alpha-La / DFT-PBEsol / isotropic shear modulus: 18.3 GPa / isotropic Young's modulus: 45.0 GPa / isotropic Poisson's ratio: 0.225 / elastic constant C11: 54.6 GPa / elastic constant C12: 18.8 GPa / elastic constant C13: 9.6 GPa [experiment: shear modulus 14.9 GPa (dhcp), Young's modulus 37.7 GPa, Poisson's ratio 0.288 (derived from other measured elastic data)]
NH4Cl (P-43m) / vdW-DF-cx / bulk modulus: 26 GPa [experiment: NH4Cl (solid, Pm-3m): bulk modulus 17.8 GPa (298 K, adiabatic)]